DFT results

amorphous Ge31Ga22Te47 | r2SCAN (remark: a learned potential made the glass) | low-frequency dielectric constant 21.2
melt-quenched amorphous Fe60Si20Ta20 | r2SCAN (remark: a learned potential made the glass) | material density 9.619 g cm⁻³ | average coordination number 12.5 | average nearest-neighbor bond length 2.646 angstrom | formation energy -0.0681 eV atom⁻¹
glassy Sb10Te85Se5 | r2SCAN+rVV10 (remark: a learned potential made the glass) | material density 5.726 g cm⁻³ | Young modulus 19.0 GPa | average coordination number 2.35 | average nearest-neighbor bond length 2.841 angstrom | formation energy 0.0876 eV atom⁻¹
glassy 55HfO2–34ZrO2–11SrO (mol%) | r2SCAN+rVV10 (remark: a learned potential made the glass) | material density 7.573 g cm⁻³ | Young modulus 135 GPa | ⟨CN_cation⟩ 6.57 | average nearest-neighbor bond length 2.182 angstrom | formation energy -3.68 eV atom⁻¹
amorphous Si63Al23B14 oxide | r2SCAN (remark: a learned potential made the glass) | low-frequency dielectric constant 4.35
glassy 36.1Al2O3–63.9ZrO2 (mol%) | r2SCAN with HSE06's shift (remark: a learned potential made the glass) | calculated Tauc bandgap Eg 5.35 eV | RI at 633 nm 1.982
glassy Ga13Si7Se80 | a learned potential | mass density ρm 4.035 g cm⁻³ | atomic density (N) 32.75 atoms/nm³
amorphous Si89Ge11 oxide | r2SCAN with HSE06's shift (remark: a learned potential made the glass) | calculated Tauc bandgap Eg 5.88 eV | RI at 633 nm 1.490
glassy Si0.89Y0.11O0.176N1.179 | r2SCAN (remark: a learned potential made the glass) | low-frequency dielectric constant 9.31
glassy 61.1SnO2–20.8Ga2O3–18.1In2O3 (mol%) | r2SCAN with HSE06's shift (remark: a learned potential made the glass) | RI at 633 nm 2.050
glassy 61.2ZrO2–17.6La2O3–21.2TiO2 (mol%) | r2SCAN with HSE06's shift (remark: a learned potential made the glass) | calculated Tauc bandgap Eg 4.61 eV | RI at 633 nm 2.156
glassy 73.6SnO2–14.9In2O3–11.5ZnO (mol%) | r2SCAN+rVV10 (remark: a learned potential made the glass) | material density 6.597 g cm⁻³ | Young modulus 121 GPa | ⟨CN_cation⟩ 5.67 | average nearest-neighbor bond length 2.083 angstrom | formation energy -1.74 eV atom⁻¹
glassy 42.7Ta2O5–38.7SiO2–18.5Al2O3 (mol%) | r2SCAN+rVV10 (remark: a learned potential made the glass) | material density 5.597 g cm⁻³ | Young modulus 86.9 GPa | ⟨CN_cation⟩ 4.82 | average nearest-neighbor bond length 1.841 angstrom | formation energy -3.03 eV atom⁻¹
melt-quenched amorphous Fe59B23Zr18 | r2SCAN (remark: a learned potential made the glass) | material density 7.046 g cm⁻³ | average coordination number 11.8 | average nearest-neighbor bond length 2.576 angstrom | formation energy -0.0703 eV atom⁻¹
glassy 58.8Ta2O5–16.7Ga2O3–24.6BaO (mol%) | r2SCAN (remark: a learned potential made the glass) | low-frequency dielectric constant 16.7
glassy 36.1In2O3–49ZnO–15WO3 (mol%) | r2SCAN with HSE06's shift (remark: a learned potential made the glass) | calculated Tauc bandgap Eg 2.77 eV | RI at 633 nm 2.113